Calculated properties

DFT (r2SCAN) gives the 193Ir Mössbauer spectrum of BaIrZn2Ge (P4/mmm) an Ir quadrupole splitting of 0.76 mm/s, an Ir-site Vzz of 4.90 ×10²¹ V/m² and a ηQ(Ir) of 0.00.

r²SCAN+rVV10 predicts that Cs2TaI2Br4 (#139) has a mean Bader effective charge QB of Cs of 0.85 e, a mean Bader effective charge QB of Ta of 1.96 e, a mean Bader effective charge QB of I of -0.56 e and a mean Bader effective charge QB of Br of -0.63 e.

r²SCAN with HSE06 band edges gives Cl_O in rhombohedral SmOF (in the growth that favours it most) a defect formation enthalpy with the Fermi energy at midgap of 0.46 eV.

r²SCAN+rVV10 predicts that MgSO3·6H2O (R3) has an rms vibrational amplitude of magnesium in the c direction at 298 K of 0.133 angstrom, an rms displacement of Mg perpendicular to c at 298 K of 0.115 angstrom, an rms vibrational amplitude of hydrogen in the c direction at 298 K of 0.200 angstrom, an rms displacement of H perpendicular to c at 298 K of 0.177 angstrom, an rms vibrational amplitude of sulfur in the c direction at 298 K of 0.128 angstrom and an rms displacement of S perpendicular to c at 298 K of 0.143 angstrom.

DFT (r2SCAN) predicts that Mg2Ir2Sn (#71) has an Ir-site Vzz of -24.4 ×10²¹ V/m² and a ηQ(Ir) of 0.28.

DFT (r2SCAN) gives Ca2MgIr2Al (#72) an Ir-site Vzz of 2.78 ×10²¹ V/m², a ηQ(Ir) of 0.65, an Ir NQCC (absolute value) of 54.9 MHz and a highest Ir NQR frequency of 29.4 MHz.

r²SCAN with HSE06 band edges gives N_O in TiSn3O8 (#71) (site 4h at 0 0.2 0.5, in the growth that favours it most) an E_f(q = +3, EF = E_VBM) of 0.70 eV.

HSE06+SOC predicts that Ba3Te2Se (P-3m1) has a S_undoped(900 K) with DOS scattering of -448 uV/K.

r²SCAN+SOC gives MnPd2Ag (#123) a Mn orbital magnetic moment (spin quantization axis along c) of 0.015 Bohr magnetons and a mL(Mn) with spins along the a direction of 0.014 Bohr magnetons.

hybrid DFT (HSE06) predicts that Cs3Ca2Cl6 (I4/mmm) has a theoretical minimum direct energy gap of 1.61 eV.

r²SCAN+SOC predicts that Fe (#63) has an orbital moment μL of Fe for b-axis magnetisation of 0.047 Bohr magnetons and a mL(Fe) with spins along the a direction of 0.051 Bohr magnetons.

r²SCAN+rVV10 gives KAgHg2Cl8 (#2) a Hg-site Vzz of -53.7 ×10²¹ V/m², a ηQ(Hg) of 0.04, a Hg NQCC (absolute value) of 502 MHz and a highest Hg NQR frequency of 251 MHz.

r²SCAN+rVV10 predicts that 1L-BiI3/1L-In2Se3-down has an interfacial dipole shift of -0.025 eV.

DFT (r2SCAN) gives PdIrTeO6 (#163) an absolute value of the spin moment μS at the Ir site (SOC included) of 0.13 Bohr magnetons and a total spin moment (SOC included) of 1.39 μB per formula unit.

DFT (r2SCAN) predicts that the 197Au Mössbauer spectrum of La2Au2Al3 (C2/m) has an Au quadrupole splitting of 1.41 mm/s, an Au-site Vzz of 13.3 ×10²¹ V/m² and a ηQ(Au) of 0.07.

HSE06+D3 gives delafossite CuFeO2 (R-3m) a formation enthalpy of -1.2 eV/atom. Experiment gives it a formation enthalpy of -512.9 kJ/mol (298 K).

r²SCAN with HSE06 band edges predicts that Nd_Ba in Ba2NdSbO6 (#148) (in the growth that favours it most) has a defect formation enthalpy with the Fermi energy at midgap of 0.90 eV.

DFT (r2SCAN) predicts that non-crystalline 55Bi2O3·23Al2O3·22Nb2O5 (remark: a learned potential made the glass) has a static relative permittivity εr of 28.347.

DFT (r2SCAN) gives the 193Ir Mössbauer effect in LaIrP (#109) an Ir quadrupole splitting of 6.80 mm/s, an Ir-site Vzz of 43.8 ×10²¹ V/m² and a ηQ(Ir) of 0.20.

r²SCAN+SOC gives Hf6FeGe2 (#189) a Fe orbital magnetic moment (spin quantization axis along c) of 0.044 Bohr magnetons.

r²SCAN+SOC predicts that holes in Ba4Sn2O (#11) (remark: The undoped crystal's own electrons and holes change the coefficient by 10 μV/K or more up to 10²⁰ per cm³ at 300 K, up to 10²⁰ at 600 K and up to 10²⁰ at 900 K, and the second set's often at heavier doping and lower temperature too. Those values, of which some even have their sign reversed, hang on the overlap, and on giving electrons and holes the same relaxation time. r2SCAN can close a real gap. HSE06 gives these bands no gap) has a thermoelectric power (TEP) at 300 K with doping of 1e+19 per cubic centimetre of -9 uV/K.

DFT (r2SCAN) predicts that TaCoRuSn (#216) has a magnetic ordering (Curie) temperature of 267 K, a magnetic transition temperature (MFA) of 327 K, a Weiss constant θ of 210 K, a magnon bandwidth W of 534 meV, a spin-wave exchange stiffness D of 410 meV Å² and an Aex of 5.3 pJ/m.

r²SCAN+SOC predicts that Lu2CoAl3 (#194) has a magnetic anisotropy constant K of 0.18 MJ/m³ and an E_MAE of 0.12 meV per magnetic atom.

DFT (r2SCAN) predicts that ordered BaAg2In0.5Ga1.5 (#115) has a rigidity modulus of 11.0 GPa, a Young's modulus of 30.9 GPa and a universal anisotropic index of 5.5.

hybrid DFT (HSE06) gives F_Se in orthorhombic Sb2Se3 (#62) (site 4c at 0.24 0.25 0.23) (remark: The perfect crystal gains by a distortion that a defect or a carrier set off in another calculation, so it is probably unstable at 0 K, and these numbers are for the undistorted form) a (+/−) thermodynamic transition level above the valence band edge of 0.61 eV and a (+/−) thermodynamic transition level below the conduction band edge of 0.27 eV.

r²SCAN with HSE06 band edges gives Co_Al in sillimanite (Al2SiO5) (#62) (site 4a at 0 0 0, in the growth that favours it most) an E_f(q = +2, EF = E_VBM) of -0.52 eV, an E_f(q = +1, EF = E_VBM) of -0.65 eV and an E_f(q = 0, EF = E_VBM) of 0.66 eV.

r²SCAN+rVV10 gives P-62m Pd2Si(10-10) on I41/amd CaCrO4(100) (remark: this method failed a lab check: work of separation) a separation work of 1.21 J/m2.

hybrid DFT (HSE06) predicts that Na6AgBr8 (#225) has a max abs(m) in Ag atomic spheres of 0.30 Bohr magnetons and a max abs(m) in Br atomic spheres of 0.11 Bohr magnetons.

HSE06 on a learned potential's paths predicts that Hg migration by the vacancy mechanism in cinnabar (HgS) (P3221) (charge: 2, path: the easiest) has a migration energy of 0.60 eV.

DFT (r2SCAN) predicts that Mg2Ir5B2As (P4/mbm) has a lowest plasmon frequency of 23.41 eV and a spectral extent of optical hyperbolicity of 0.00 eV.

r²SCAN+SOC predicts that n-type carriers in Ba3SrNb2O9 (#194) has a maximum PF/τ at 300 K of 18 ×10¹⁰ W/(m K² s), a maximum PF/τ at 600 K of 29 ×10¹⁰ W/(m K² s) and a maximum PF/τ at 900 K of 33 ×10¹⁰ W/(m K² s).

DFT (r2SCAN) gives the 193Ir Mössbauer effect in Mg2IrSn (#194) an Ir quadrupole splitting of -0.89 mm/s, an Ir-site Vzz of -5.75 ×10²¹ V/m² and a ηQ(Ir) of 0.00.